Computed values

transition-state theory on ωB97M-V//r2SCAN+rVV10 run on Si(100)-(2×1):H with one H on each dimer atom, etch step (*Si)2(*SiH)Si(OH) + H2O(g) + H2O(g) → (*Si)2Si(OH)2 + *SiH2 + H2O(g) (H2O breaking the Si-Si dimer bond, with a second H2O as the proton's relay), 1.18 nm² cell (remark: r2SCAN+rVV10 missed its lab check on barriers) finished: log10 of the rate coefficient in s⁻¹ for crossing the activation barrier from the adsorbed state, 25 °C = -9.9, log10 of the rate coefficient in s⁻¹ for crossing the activation barrier from the adsorbed state, 250 °C = -0.9, log10 of the rate coefficient in s⁻¹ for crossing the activation barrier from the adsorbed state, 600 °C = 3.8
transition-state theory on r2SCAN+rVV10 run on α-cristobalite SiO2(101) with 4.9 single silanols per nm², reaction O-SiH(NMe2)2* → O-SiH(NMeCH2)* + HNMe2 (hydrogen transfer between ligands; following O-H* + SiH(NMe2)3 → O-SiH(NMe2)2* + HNMe2; the grafted Si is bonded to one O of the surface), 1.63 nm² cell (remark: not checked against measurements; a lower path may exist) finished: log10 of the rate constant in s⁻¹ at 100 °C = -21.1, log10 of the rate constant in s⁻¹ at 200 °C = -14.0, log10 of the rate constant in s⁻¹ at 300 °C = -9.3, log10 of the rate constant in s⁻¹ at 400 °C = -6.1